Computed values

[rMS-RPBEl] Mg2SeTe [R-3m, rhombohedral]: volume = 23.9 Å³/atom
[DFT-PBEsol] γ-TiAl [P4/mmm, tetragonal]: resistivity times mean free path, ρλ (in the basal plane) = 8.037 10⁻¹⁶ Ω m², resistivity times mean free path, ρλ (along c) = 10.11 10⁻¹⁶ Ω m²
[mBJ] In3GaN2As2 [Cm, monoclinic]: calculated band gap = 0.00 eV
[MACE-MPA-0 (machine-learned potential)] PbSnSSe [P2/m, monoclinic], +1.6% (010) biaxial strain, out-of-plane dimension fixed: energy relative to the unstrained cell = 4.767 meV/atom, mean in-plane stress, positive in tension = 1.660 GPa
[DFT-PBEsol] Rh6AsP3 [Fmm2, orthorhombic]: volume = 14.0 Å³/atom
[PET-MAD-S 1.6+D3(BJ) (machine-learned potential)] KAgCdS2 [P2/c, monoclinic]: shear modulus (Hill average) = 9.78 GPa, Young's modulus (Hill average) = 25.75 GPa, highest zone-centre vibration of the computed cell = 339.2 cm⁻¹, Poisson's ratio (Hill average) = 0.317, longitudinal speed of sound in a polycrystal = 2.942 km/s, transverse speed of sound in a polycrystal = 1.524 km/s
[DFT-r2SCAN] Ga5AlN6 [P31m, trigonal]: lowest optical phonon at the zone centre (negative if imaginary) = 151.2 cm⁻¹, mean lattice thermal conductivity at 300 K = 135.3 W/(m K), lattice thermal conductivity across the c axis at 300 K = 135.8 W/(m K), lattice thermal conductivity along the c axis at 300 K = 134.2 W/(m K), mean lattice thermal conductivity at 300 K with a single isotope of each element = 146.4 W/(m K)
[PET-MAD-S 1.6 (machine-learned potential)] Ag2HgSiSSe3 [Cm, monoclinic] (remark: without LO-TO splitting): highest zone-center phonon frequency = 478 cm-1